Task: estimate the r2SCAN result for a (213)-oriented surface of AcVO4 (No. 88).
Answer: surface energy 0.8 J/m2

Task: estimate the r2SCAN result for Ni12Zn4N3 (No. 229).
Answer: bulk modulus 210 GPa

Q: What does HSE06 give for defect chalcopyrite ZnIn2Te4?
A: The net moment is 0.0 μB/atom.

Task: estimate the r2SCAN result for alpha-Bi2Sn2O7 (No. 9).
Answer: shear modulus 61 GPa and Young's modulus 156 GPa

Task: estimate the r2SCAN result for CuAl3O6 (No. 33).
Answer: bulk modulus 210 GPa

Task: estimate the r²SCAN+rVV10, against HSE06's band edges result for the point defect V_Te in Ba3In2Te4 (No. 164).
Answer: defect's donor level, below the conduction-band bottom 0.82 eV and defect's deepest level, from the nearer band edge 0.46 eV

Q: What does r2SCAN give for Ga2Nb3HS6 (No. 165)?
A: The calculated least direct gap is 0.93 eV.

Task: estimate the r²SCAN+U result for MnSnSi2O6 (No. 15).
Answer: largest atomic moment 4.25 μB, magnetisation 0.00 T and lead of parallel spins over the best other order -2 meV per magnetic atom

Task: estimate the r²SCANh result for Cd27Be6Ga2S35 (P1).
Answer: calculated band gap with spin-orbit coupling 1.27 eV and energy above competing phases 53 meV/atom

Q: What does HSE06 give for AgS2O7 (C2/c)?
A: The calculated band gap is 2.2 eV.

Task: estimate the r2SCAN result for a (100)-oriented surface of LiCoH3 (No. 221).
Answer: adsorption energy of H by r2SCAN 0.08 eV

Task: estimate the r2SCAN result for ScAsTe (P4/nmm).
Answer: density 6.12 g/cm³, cohesive energy 4.14 eV/atom and states at Fermi level 0.316 per eV per atom

Q: What does r2SCAN give for Ti3V3C5 (Cm)?
A: The volume is 10 Å³/atom.

Task: estimate the LDA result for CoRhGe2 (No. 31).
Answer: bulk modulus 184 GPa

Task: estimate the r2SCAN result for NbO2 (No. 14).
Answer: bulk modulus 230 GPa
Experimentally, NbO2 (tetragonal, I41/a) has a bulk modulus of 235.8 GPa (298 K, adiabatic, Hill average from single-crystal constants, ultrasonic pulse).

Task: estimate the r²SCAN+rVV10 result for Sc2BiO (No. 129).
Answer: density 7.05 g/cm³, energy above competing phases 41 meV/atom, cohesive energy 5.51 eV/atom and states at Fermi level 0.45 per eV per atom